Within r2SCAN, a (100)-oriented Gd1 K1 Te4 surface in P4/nbm (d<sub>slab</sub> = 10.1 Å) is found to have an electron affinity of 3.87 eV.

Within r2SCAN, Sn at the Al position in Al2 Na2 S1 Se3 in C2 (1 of 8 replaced) is found to have a substitution energy of 2.56 eV.

Within PBEsol, a neutral Ga antisite on the Hf site (site 1 of 2) in Ga1 Hf4 N2 Sn1 in P-6m2 (32-atom host supercell, chemical potentials taken from the elemental phases) (remark: doubtful) is found to have a formation energy of 3.36 eV.

A neutral Hf-site vacancy in Hf1 N2 Zr1 in P-6m2 (cell size N<sub>atoms</sub> = 48) was studied in r2SCAN, where its mean outward shift of the defect site's first shell of neighbours equals 0.102 Å and its largest shift of a host atom equals 0.105 Å.

A neutral H interstitial defect in Ba1 Ga6 Ni4 in P-6m2 (33-atom host supercell, chemical potentials taken from the elemental phases) was studied in AM05 (remark: doubtful: it includes the strain energy of another functional's geometry), where its formation energy equals 0.04 eV.

P2 S6 Th1 in P4<sub>2</sub>/m was studied in HSE06, where its calculated smallest direct gap equals 3.639 eV.

Within HSE06, a (11-20)-oriented Hg1 O3 Pb1 surface in R-3 (d<sub>slab</sub> = 8.7 Å) is found to have an ionization potential of 7.29 eV.

a (11-20)-oriented As4 Ga4 In1 N1 surface in R3m (d<sub>slab</sub> = 5.9 Å) was studied in HSE06, where its calculated smallest direct gap equals 1.270 eV.

Within PBEsol, Ba1 Ir1 O6 Pt1 in P312 (remark: doubtful) is found to have a formation energy of -1.23 eV per atom.

Within SCAN+rVV10, a (101)-oriented Nb1 Sn2 surface in I4/mcm (d<sub>slab</sub> = 8.6 Å) (remark: doubtful: it includes the strain energy of another functional's geometry) is found to have a surface energy of 1.22 J/m².

Within LDA, a neutral Sn antisite on the Ge site (next to 3 Ge and 1 Sn) in Ge3 Sn2 in I4<sub>1</sub> (cell size N<sub>atoms</sub> = 30) is found to have a density of states within about 0.4 eV of the Fermi level of 0.059 states/eV per atom.

Within HSE06, LiCdInSe3 in Cm is found to have a lattice constant a of 14.11 Å, a lattice constant b of 4.237 Å, a lattice constant c of 6.026 Å, a density of 4.799 g/cm³, a mean distance to the nearest neighbour of 2.562 Å and a β of the conventional cell of 115.2 °.

Within LDA, S at the Te position (next to 4 Ag and 2 Bi) in Ag3 Bi1 Te4 in C2/m (1 of 12 replaced) (remark: doubtful: it includes the strain energy of another functional's geometry) is found to have a substitution energy of -0.46 eV.

A neutral F-site vacancy in F6 Na2 Ti1 in P-31m (27-atom host supercell, chemical potentials taken from the elemental phases) was studied in HSE06 (remark: doubtful: it includes the strain energy of another functional's geometry), where its formation energy equals 5.08 eV.

Hf4 N2 Si1 in Cmcm was studied in LDA, where its density of states within about 0.4 eV of the Fermi level equals 0.374 states/eV per atom.

Within BEEF-vdW, a neutral vanadium antisite on the Si site in O8 Si2 Sr3 V1 in P-3m1 (cell size N<sub>atoms</sub> = 42) (remark: doubtful) is found to have a net spin moment of the cell of 8 μB and a largest spin moment on one atom of 2.483 μB.

Within MACE-MPA-0 (machine-learned potential), Pd1 Pt3 Se5 Te3 in R3 is found to have a volume of 21.8 Å³ per atom.

Ga at the Sn position in Au1 Pd1 Sn4 in P4/mmm (1 of 16 replaced) was studied in SevenNet-l3i5 (machine-learned potential), where its substitution energy equals -0.11 eV.

A slab cut parallel to the (11-20) plane of Fe1 O2 Pt1 (slab thickness of about 8 Å, surface indexed in the ordered cell) was studied in r2SCAN, where its net magnetic moment equals 0.80 μB per atom.

Within r2SCAN, the (10-10) surface of CoIn6Bi2 in P-62m (20.7 Å film) is found to have a mean distance to the nearest neighbour of 2.798 Å and a shortest distance between two atoms of 2.637 Å.

a (100)-oriented Al2 Au3 surface in Pnma (d<sub>slab</sub> = 17.9 Å) was studied in MS-B86bl, where its work function equals 4.27 eV.

P10 Si7 Sr1 in P1 was studied in PBEsol, where its bulk modulus equals 55 GPa.

A slab cut parallel to the (010) plane of Ga1 Ir1 La1 Y1 (~10 Å thick, indexed on the ordered crystal's axes, outermost Ga replaced by In) was studied in HISS+SOC, where its density of states within about 0.2 eV of the Fermi level equals 0.561 states/eV per atom.

a (001)-oriented Au1 Ni1 surface in P4/nmm (d<sub>slab</sub> = 20.8 Å) was studied in HSE06, where its density of states within about 0.2 eV of the Fermi level equals 0.211 states/eV per atom, its spin polarisation near the Fermi level equals -0.78 % and its largest spin moment on one atom equals 0.849 μB.